GeMg2P4Si (I-4, no. 82) was studied in r2SCAN+rVV10, where its net magnetic moment μ equals 0.00 μB per atom.
The (102) surface of CsAcO2 (P4/nmm) was studied in r2SCAN+rVV10, where its ionization energy equals 2.24 eV.
Within r2SCAN, the Pd2Ta (015) surface (Immm, no. 71) is found to have an electron work function of 4.63 eV.
Within r2SCAN+rVV10, BeNaP5Si3 (C2/c, no. 15) is found to have a weighted surface energy γ̄ (Wulff shape) of 0.78 J m-2, a relative area of the most exposed facet family in the Wulff construction of 51 %, a flatness of the Wulff polyhedron of 2.05, a particle elongation (Gibbs–Wulff construction) of 1.06, a sphericity (Wulff construction) of 0.82 and an energy of formation of a 5 nm nanocrystal of -0.258 eV per atom.